{"formula": "orthorhombic CuIrSnSe₄", "sg": "Imma", "xc": "MACE-MPA-0 (machine-learned potential)", "lowest optical phonon at the zone centre (negative if imaginary) [cm⁻¹]": 48.08}
{"formula": "trigonal Cd₂EuSb₂", "sg": "P3̄m1", "xc": "GGA-PBEsol", "density of states within about 0.2 eV of the Fermi level [states/eV per atom]": 0.650, "spin polarisation near the Fermi level [%]": 92.25, "largest spin moment on one atom [μB]": 6.609}
{"formula": "Sr2ZrSnO6", "sg": "Fm-3m", "xc": "HISS", "remark": "doubtful", "hole mass (harmonic mean over directions) [m_e]": 1.164}
{"formula": "monoclinic YBiC₃N₆", "sg": "Cm", "xc": "r²SCAN", "volume [Å³/atom]": 13.3}
{"formula": "monoclinic CrV₃P₄", "sg": "Pm", "xc": "PET-OMat-S (machine-learned potential)", "remark": "without LO-TO splitting", "highest zone-center phonon frequency [cm-1]": 439}
{"formula": "LiHg2InS4", "sg": "Pmn21", "xc": "r²SCAN", "mean electron effective mass [m_e]": 0.17}
{"formula": "InGeO3", "sg": "P-31m", "xc": "PBEsol+D3", "calculated band gap [eV]": 1.30}
{"formula": "monoclinic Mg₃Y₂Lu₂Co₂", "sg": "Pm", "xc": "PET-OMat-S (machine-learned potential)", "energy relative to the P2/m order [meV/atom]": -6.393}
{"formula": "monoclinic Sr₂Cu₆Sn", "sg": "C2/m", "xc": "WC", "density of states within about 0.2 eV of the Fermi level [states/eV per atom]": 0.409}
{"formula": "cubic Ba₃BiO", "sg": "Pm3̄m", "case": "-1% equibiaxial strain in (111)", "xc": "PET-OMat-S (machine-learned potential)", "volume [Å³/atom]": 33.1}
{"formula": "rhombohedral boron subarsenide (B₆As)", "sg": "R3̄m", "xc": "MS2", "volume [Å³/atom]": 9.2}
{"formula": "tetragonal Ti₂Au₂AlGa", "sg": "P4̄m2", "xc": "PET-OMat-S (machine-learned potential)", "shear modulus (Hill average) [GPa]": 53.38, "Young's modulus (Hill average) [GPa]": 138.6, "elastic constant C11 [GPa]": 193.7, "elastic constant C12 [GPa]": 60.07, "elastic constant C13 [GPa]": 88.93, "elastic constant C33 [GPa]": 164.7}
{"formula": "monoclinic Mo₅Ni", "sg": "C2/m", "xc": "GGA-PBEsol", "lowest optical phonon at the zone centre (negative if imaginary) [cm⁻¹]": -60.61}
{"formula": "Y2Nb2CSi2", "sg": "C2/m", "xc": "OFR2", "remark": "doubtful: it includes the strain energy of another functional's geometry", "formation energy [eV/atom]": -0.66}
{"formula": "Ni3In", "sg": "P63/mmc", "case": "at 12 GPa", "xc": "r2SCAN+rVV10", "net magnetic moment [μB/atom]": 0.21}
{"formula": "monoclinic NaLiRu₂S₆", "sg": "C2", "xc": "GGA-PBEsol", "formation energy [eV/atom]": -0.55}
{"formula": "TaV5Rh2", "sg": "P-4m2", "case": "+1% biaxial strain in the (001) plane", "xc": "r²SCAN", "strain normal to the (001) plane [%]": -0.577}
{"formula": "monoclinic BaTi₂AlO₆", "sg": "Cm", "xc": "r²SCAN", "formation energy [eV/atom]": -3.13}
{"formula": "monoclinic molybdenum diphosphide (MoP₂)", "sg": "C2/m", "xc": "optB88-vdW", "density of states within about 0.2 eV of the Fermi level [states/eV per atom]": 0.247}
{"formula": "tetragonal MnCo₃Ga₄", "sg": "P4/mmm", "xc": "AM05", "density of states within about 0.2 eV of the Fermi level [states/eV per atom]": 0.442, "spin polarisation near the Fermi level [%]": -0.92, "largest spin moment on one atom [μB]": 2.370}
{"formula": "orthorhombic SNF₃", "sg": "Pnma", "xc": "r2SCAN+D3(BJ)", "lattice constant a [Å]": 7.007, "lattice constant b [Å]": 6.023, "lattice constant c [Å]": 6.736, "density [g/cm³]": 2.408, "mean distance to the nearest neighbour [Å]": 1.500}
{"formula": "fluorite-type cobalt disilicide", "sg": "Fm3̄m", "xc": "r²SCAN", "lattice constant a [Å]": 5.313, "density [g/cm³]": 5.097, "mean distance to the nearest neighbour [Å]": 2.301, "expt.": "a = 5.36 Å (fluorite, 298 K), density 4.95 g/cm³ (cubic)"}
{"formula": "TaNiGa", "sg": "Cmcm", "case": "-3% biaxial strain in the (010) plane", "xc": "EV93", "density of states within about 0.2 eV of the Fermi level [states/eV per atom]": 0.466}
{"formula": "Ga2Al4N3As3", "sg": "Cm", "xc": "r²SCAN", "volume [Å³/atom]": 16.0}
{"formula": "PbSnTe2", "sg": "P-1", "case": "P-1 order", "xc": "B1WC", "calculated band gap [eV]": 0.69}
{"formula": "HfZrIr2Co2Tl2", "sg": "P-4m2", "xc": "HSE", "net magnetic moment [μB/atom]": 0.29}
{"formula": "tetragonal K₂TeF₂Cl₄", "sg": "I4/mmm", "xc": "TPSS", "volume [Å³/atom]": 28.3}
{"formula": "face-centered cubic metallic rhodium", "case": "[110] axis strained uniaxially by +2%", "xc": "LDA (VWN)", "density of states within about 0.2 eV of the Fermi level [states/eV per atom]": 1.355, "mean Fermi velocity [10⁵ m/s]": 5.935}
{"formula": "NbRu5RhAl5", "sg": "I-4m2", "xc": "r²SCAN", "formation energy [eV/atom]": -0.82}
{"formula": "orthorhombic La₈In₆AlTl", "sg": "Fmm2", "xc": "PET-MAD-S 1.6 (machine-learned potential)", "remark": "without LO-TO splitting", "highest zone-center phonon frequency [cm-1]": 228}
{"formula": "hexagonal VPd₃", "sg": "P6₃/mmc", "xc": "r²SCAN", "net magnetic moment [μB/atom]": 0.00}
{"formula": "Sr4In5La", "sg": "P4/mmm", "xc": "r2SCAN+rVV10", "formation energy [eV/atom]": -0.56}